Simulation summary

wurtzite MgTe [P63mc] by PBEsol (remark: without LO-TO splitting) => highest zone-center phonon frequency 261 cm⁻¹